Simulation summary

formula & space group & case & theory & hole mass (harmonic mean over directions) [m_e] & lab value \\
\hline
C & C2/m & +1% uniaxial strain along [100] & SCC-DFTB (tight binding) & 0.720 & unstrained C (diamond, Fd-3m): hole mass = 1.1 m_e (300 K) \\
B1 K3 Sb2 & C2/c, no. 15 & - & WC & 0.661 & - \\